Simulation summary

Within r²SCAN+DMFT at 600 K with no U on the anions and a fixed double counting, paramagnetic, from the conductivity under 0.5 eV, LiCu$_2$Mn$_6$Te$_9$ [Pmmn, no. 59] is found to have a plasma energy from the DMFT conductivity integrated up to 0.5 eV of 1.87 eV.
V2WO8 [Cmm2] was studied in r²SCAN+rVV10, where its atomic volume equals 13 A^3/atom.
RhIrAl$_6$ [P-6m2, no. 187] was studied in r2SCAN, where its bulk elastic modulus equals 156 GPa.
Within HSE06, ordered Zr$_{0.5}$Ti$_{0.5}$Ru$_2$Sn [P4/mmm, no. 123] is found to have an atomic volume of 16 A^3/atom.